Calculated properties

Formula  Space group  Method  Remark  Static ε_r
titanium nickel silicide TiNiSi  F-43m  PBEsol  doubtful  28